Simulation summary

Q: What does r²SCAN give for Pd₃ZnAl₂ (No. 123)?
A: The plasma frequency is 7.46 eV, the rms Fermi velocity is 9.71 ×10⁵ m/s, the resistivity times mean free path is 8.83 ×10⁻¹⁶ Ω m², the lowest plasma frequency is 7.36 eV, the highest plasma frequency is 7.66 eV and the resistivity times mean free path along best axis is 8.64 ×10⁻¹⁶ Ω m².

Task: estimate the r2SCAN+U result for Ca3CeV4O12 (Pm).
Answer: plasma frequency 1.45 eV, rms Fermi velocity 2.30 ×10⁵ m/s, resistivity times mean free path 64.0 ×10⁻¹⁶ Ω m², lowest plasma frequency 0.05 eV, highest plasma frequency 1.84 eV and resistivity times mean free path along best axis 39.6 ×10⁻¹⁶ Ω m²

Task: estimate the r2SCAN+rVV10 result for Ca₂YSe₃ (No. 71).
Answer: plasma frequency 3.72 eV, rms Fermi velocity 6.65 ×10⁵ m/s, resistivity times mean free path 24.5 ×10⁻¹⁶ Ω m², lowest plasma frequency 3.46 eV, highest plasma frequency 3.91 eV and resistivity times mean free path along best axis 23.1 ×10⁻¹⁶ Ω m²

Q: What does r²SCAN give for CoPt₆Zn₅ (No. 71)?
A: The plasma frequency is 4.98 eV, the rms Fermi velocity is 7.08 ×10⁵ m/s, the resistivity times mean free path is 14.9 ×10⁻¹⁶ Ω m², the lowest plasma frequency is 4.13 eV, the highest plasma frequency is 5.95 eV and the resistivity times mean free path along best axis is 11.0 ×10⁻¹⁶ Ω m².

Task: estimate the r²SCAN result for Sc3FeB7 (Cmcm).
Answer: plasma frequency 2.12 eV, rms Fermi velocity 2.75 ×10⁵ m/s, resistivity times mean free path 33.1 ×10⁻¹⁶ Ω m², lowest plasma frequency 1.85 eV, highest plasma frequency 2.48 eV and resistivity times mean free path along best axis 23.8 ×10⁻¹⁶ Ω m²

Q: What does r²SCAN give for Tm₃Ni₆Al₂ (No. 229)?
A: The plasma frequency is 2.32 eV, the rms Fermi velocity is 2.58 ×10⁵ m/s and the resistivity times mean free path is 27.1 ×10⁻¹⁶ Ω m².

Task: estimate the r²SCAN result for ScTi₂Pd₃ (No. 65).
Answer: plasma frequency 3.90 eV, rms Fermi velocity 3.47 ×10⁵ m/s, resistivity times mean free path 12.4 ×10⁻¹⁶ Ω m², lowest plasma frequency 3.60 eV, highest plasma frequency 4.24 eV and resistivity times mean free path along best axis 10.8 ×10⁻¹⁶ Ω m²

Q: What does r²SCAN give for Sc₂Ni₄P₃ (No. 189)?
A: The plasma frequency is 1.57 eV, the rms Fermi velocity is 1.72 ×10⁵ m/s, the resistivity times mean free path is 39.5 ×10⁻¹⁶ Ω m², the lowest plasma frequency is 0.76 eV, the highest plasma frequency is 2.49 eV and the resistivity times mean free path along best axis is 17.3 ×10⁻¹⁶ Ω m².

Q: What does r²SCAN give for Mg4PdPt3 (R-3m)?
A: The plasma frequency is 6.27 eV, the rms Fermi velocity is 7.98 ×10⁵ m/s, the resistivity times mean free path is 10.7 ×10⁻¹⁶ Ω m², the lowest plasma frequency is 6.10 eV, the highest plasma frequency is 6.36 eV and the resistivity times mean free path along best axis is 10.5 ×10⁻¹⁶ Ω m².

Task: estimate the r²SCAN result for YNi₃ZnAl (No. 10).
Answer: plasma frequency 4.77 eV, rms Fermi velocity 4.76 ×10⁵ m/s, resistivity times mean free path 11.2 ×10⁻¹⁶ Ω m², lowest plasma frequency 4.32 eV, highest plasma frequency 5.33 eV and resistivity times mean free path along best axis 8.57 ×10⁻¹⁶ Ω m²

Task: estimate the r²SCAN result for MgHfAu₄ (No. 12).
Answer: plasma frequency 4.52 eV, rms Fermi velocity 6.84 ×10⁵ m/s, resistivity times mean free path 17.7 ×10⁻¹⁶ Ω m², lowest plasma frequency 3.51 eV, highest plasma frequency 5.09 eV and resistivity times mean free path along best axis 13.4 ×10⁻¹⁶ Ω m²

Task: estimate the r²SCAN result for V₂Au (No. 12).
Answer: plasma frequency 2.28 eV, rms Fermi velocity 1.91 ×10⁵ m/s, resistivity times mean free path 19.4 ×10⁻¹⁶ Ω m², lowest plasma frequency 2.09 eV, highest plasma frequency 2.45 eV and resistivity times mean free path along best axis 16.9 ×10⁻¹⁶ Ω m²

Q: What does r²SCAN give for Sr8Ca (I4/mmm)?
A: The plasma frequency is 3.08 eV, the rms Fermi velocity is 5.46 ×10⁵ m/s, the resistivity times mean free path is 29.3 ×10⁻¹⁶ Ω m², the lowest plasma frequency is 3.05 eV, the highest plasma frequency is 3.13 eV and the resistivity times mean free path along best axis is 28.4 ×10⁻¹⁶ Ω m².

Task: estimate the r²SCAN result for Y₅Al₃ (No. 140).
Answer: plasma frequency 1.89 eV, rms Fermi velocity 2.35 ×10⁵ m/s, resistivity times mean free path 35.2 ×10⁻¹⁶ Ω m², lowest plasma frequency 1.43 eV, highest plasma frequency 2.09 eV and resistivity times mean free path along best axis 29.3 ×10⁻¹⁶ Ω m²

Q: What does r²SCAN give for La₂MgPd₂ (No. 127)?
A: The plasma frequency is 3.26 eV, the rms Fermi velocity is 3.93 ×10⁵ m/s, the resistivity times mean free path is 19.3 ×10⁻¹⁶ Ω m², the lowest plasma frequency is 3.15 eV, the highest plasma frequency is 3.47 eV and the resistivity times mean free path along best axis is 15.8 ×10⁻¹⁶ Ω m².

Task: estimate the r²SCAN result for V₃WCr (No. 12).
Answer: plasma frequency 6.03 eV, rms Fermi velocity 4.24 ×10⁵ m/s, resistivity times mean free path 6.26 ×10⁻¹⁶ Ω m², lowest plasma frequency 5.06 eV, highest plasma frequency 6.56 eV and resistivity times mean free path along best axis 5.12 ×10⁻¹⁶ Ω m²

Task: estimate the r²SCAN result for Pd2Au5Zn5 (C2/m).
Answer: plasma frequency 6.75 eV, rms Fermi velocity 10.3 ×10⁵ m/s, resistivity times mean free path 11.7 ×10⁻¹⁶ Ω m², lowest plasma frequency 5.99 eV, highest plasma frequency 7.59 eV and resistivity times mean free path along best axis 9.49 ×10⁻¹⁶ Ω m²

Task: estimate the r²SCAN result for Sc₂MgZr₄ (No. 65).
Answer: plasma frequency 2.78 eV, rms Fermi velocity 2.45 ×10⁵ m/s, resistivity times mean free path 17.3 ×10⁻¹⁶ Ω m², lowest plasma frequency 1.95 eV, highest plasma frequency 3.14 eV and resistivity times mean free path along best axis 13.6 ×10⁻¹⁶ Ω m²

Q: What does r²SCAN give for Ca₃Ag₉Al₂ (No. 71)?
A: The plasma frequency is 4.54 eV, the rms Fermi velocity is 6.77 ×10⁵ m/s, the resistivity times mean free path is 17.5 ×10⁻¹⁶ Ω m², the lowest plasma frequency is 3.78 eV, the highest plasma frequency is 5.69 eV and the resistivity times mean free path along best axis is 11.5 ×10⁻¹⁶ Ω m².

Q: What does r²SCAN give for YHfAg₆ (No. 25)?
A: The plasma frequency is 3.86 eV, the rms Fermi velocity is 4.90 ×10⁵ m/s, the resistivity times mean free path is 17.8 ×10⁻¹⁶ Ω m², the lowest plasma frequency is 3.35 eV, the highest plasma frequency is 4.53 eV and the resistivity times mean free path along best axis is 13.2 ×10⁻¹⁶ Ω m².

Q: What does r²SCAN give for TiW (No. 139)?
A: The plasma frequency is 4.85 eV, the rms Fermi velocity is 3.32 ×10⁵ m/s, the resistivity times mean free path is 7.38 ×10⁻¹⁶ Ω m², the lowest plasma frequency is 3.69 eV, the highest plasma frequency is 5.34 eV and the resistivity times mean free path along best axis is 6.17 ×10⁻¹⁶ Ω m².

Task: estimate the r²SCAN result for HfPdGa (No. 190).
Answer: plasma frequency 1.83 eV, rms Fermi velocity 2.52 ×10⁵ m/s, resistivity times mean free path 40.7 ×10⁻¹⁶ Ω m², lowest plasma frequency 0.99 eV, highest plasma frequency 2.85 eV and resistivity times mean free path along best axis 18.3 ×10⁻¹⁶ Ω m²

Q: What does r²SCAN give for La₃RuSn₂ (No. 62)?
A: The plasma frequency is 1.69 eV, the rms Fermi velocity is 2.12 ×10⁵ m/s, the resistivity times mean free path is 39.9 ×10⁻¹⁶ Ω m², the lowest plasma frequency is 1.09 eV, the highest plasma frequency is 2.41 eV and the resistivity times mean free path along best axis is 20.6 ×10⁻¹⁶ Ω m².

Q: What does r²SCAN give for MgZr₆Zn (No. 123)?
A: The plasma frequency is 2.81 eV, the rms Fermi velocity is 2.91 ×10⁵ m/s, the resistivity times mean free path is 19.7 ×10⁻¹⁶ Ω m², the lowest plasma frequency is 2.80 eV, the highest plasma frequency is 2.84 eV and the resistivity times mean free path along best axis is 19.5 ×10⁻¹⁶ Ω m².

Task: estimate the r²SCAN result for AgMgSn2Se4 (P2/m).
Answer: plasma frequency 3.01 eV, rms Fermi velocity 6.76 ×10⁵ m/s, resistivity times mean free path 37.8 ×10⁻¹⁶ Ω m², lowest plasma frequency 2.68 eV, highest plasma frequency 3.27 eV and resistivity times mean free path along best axis 33.7 ×10⁻¹⁶ Ω m²

Task: estimate the r2SCAN+rVV10 result for K₄AgPu₃Se₈ (No. 166).
Answer: plasma frequency 0.25 eV, rms Fermi velocity 0.35 ×10⁵ m/s, resistivity times mean free path 296 ×10⁻¹⁶ Ω m², lowest plasma frequency 0.03 eV, highest plasma frequency 0.31 eV and resistivity times mean free path along best axis 198 ×10⁻¹⁶ Ω m²

Q: What does r²SCAN give for YCu₄Ge₂ (No. 136)?
A: The plasma frequency is 4.00 eV, the rms Fermi velocity is 5.13 ×10⁵ m/s, the resistivity times mean free path is 16.9 ×10⁻¹⁶ Ω m², the lowest plasma frequency is 3.28 eV, the highest plasma frequency is 5.14 eV and the resistivity times mean free path along best axis is 10.9 ×10⁻¹⁶ Ω m².

Task: estimate the r²SCAN result for α-Ti₂Be₁₇.
Answer: plasma frequency 3.88 eV, rms Fermi velocity 5.16 ×10⁵ m/s, resistivity times mean free path 17.7 ×10⁻¹⁶ Ω m², lowest plasma frequency 3.82 eV, highest plasma frequency 3.91 eV and resistivity times mean free path along best axis 17.3 ×10⁻¹⁶ Ω m²

Task: estimate the r²SCAN result for La4CO3 (P2/c).
Answer: plasma frequency 4.40 eV, rms Fermi velocity 6.57 ×10⁵ m/s, resistivity times mean free path 17.4 ×10⁻¹⁶ Ω m², lowest plasma frequency 4.08 eV, highest plasma frequency 4.59 eV and resistivity times mean free path along best axis 16.3 ×10⁻¹⁶ Ω m²

Task: estimate the r²SCAN result for La₂Cu₃AuGe₄ (No. 115).
Answer: plasma frequency 3.95 eV, rms Fermi velocity 5.81 ×10⁵ m/s, resistivity times mean free path 19.5 ×10⁻¹⁶ Ω m², lowest plasma frequency 3.52 eV, highest plasma frequency 4.15 eV and resistivity times mean free path along best axis 17.2 ×10⁻¹⁶ Ω m²

Task: estimate the r²SCAN result for Ta2MnPd8 (C2/m).
Answer: plasma frequency 2.49 eV, rms Fermi velocity 2.60 ×10⁵ m/s, resistivity times mean free path 23.3 ×10⁻¹⁶ Ω m², lowest plasma frequency 2.29 eV, highest plasma frequency 2.74 eV and resistivity times mean free path along best axis 20.6 ×10⁻¹⁶ Ω m²

Q: What does r²SCAN give for ψ-Au₃In₂?
A: The plasma frequency is 6.88 eV, the rms Fermi velocity is 12.1 ×10⁵ m/s, the resistivity times mean free path is 12.8 ×10⁻¹⁶ Ω m², the lowest plasma frequency is 6.25 eV, the highest plasma frequency is 7.17 eV and the resistivity times mean free path along best axis is 11.8 ×10⁻¹⁶ Ω m².